Calculated properties

* tetragonal NdCuBi$_{2}$ (111) surface [P4/nmm]: r2SCAN+rVV10 work function 4.00 eV
* rhombohedral Li$_{6}$Ba$_{2}$MgO$_{6}$ [R$\bar{3}$]: r²SCAN bulk modulus 79 GPa